{"compound": "α-cristobalite SiO2(101) with 4.9 single silanols per nm²", "system": "reaction O-Hf(C5H5)(NMe2)2* + O3 → O-Hf(C5H5)(NMe2)(NMeCH2-OOOH)* (oxidant's insertion; following O-H* + HfCp(NMe2)3 → O-Hf(C5H5)(NMe2)2* + HNMe2; the grafted Hf is bonded to one O of the surface), 1.63 nm² cell", "method": "HSE06-D3(BJ)//r2SCAN+rVV10", "remark": "not checked against measurements; a barrierless path may exist; a higher saddle may lie on the way; a lower path may exist; its electronic state is in doubt; one determinant describes ozone poorly", "transition-state energy relative to the separated reactants [eV]": -0.30, "reverse barrier [eV]": 2.41}